DFT results

1. c-In2O3, substitutional magnesium on the indium site neighboring an oxygen-site vacancy (MgIn–VO): PBE0 binding energy (positive if they attract) (Mg_In(0) + v_O(+2) → Mg_In–v_O(+2)) 0.50 eV, binding energy (positive if they attract) (Mg_In(-1) + v_O(+2) → Mg_In–v_O(+1)) 1.09 eV
2. 1T-ZrS2 (space group P-3m1, No. 164), substitutional fluorine on the sulfur site (FS): DD-RSH-CAM (remark: further charges may be stable) transition level above valence band (+1/0) 1.88 eV, transition level below conduction band (+1/0) 0.02 eV
3. Ba2Ge2Te5 (space group Pna2_1, No. 33), (100) slab, 2 Te termination above Ba, from the bulk band edges: r2SCAN+rVV10 electron affinity 3.4 eV
4. V-Bi compound VBi (space group Pmma, No. 51): r2SCAN+rVV10 net moment 0.0 μB per atom